Calculated properties

Q: What does SevenNet-l3i5 (machine-learned potential) give for neutral V_O (next to 4 Zn) in trigonal ordered Mg₀.₅Zn₀.₅O (space group P3m1) (32-atom cell, from the pure elements)?
A: The energy of formation is 4.2 eV.

Q: What does DFT (PBEsol) give for neutral v_Li in orthorhombic AlVLi₂O₄ (space group Pmmn) (32-atom cell, from the pure elements)?
A: The energy of formation is 1.3 eV.